Compound, Space group, System, Functional, Unit-cell edge length a [angstrom], b [angstrom], Lattice parameter c [angstrom], Average bond length at the dopant site (4 nearest neighbors) [angstrom], per-atom volume change ΔV/V0 [%]
In3Ga2AlN6, P2, "P substituting for N (next to 2 Ga and 2 In), 1 in 12", r2SCAN, 4.855, 4.812, 7.528, 2.310, 4.886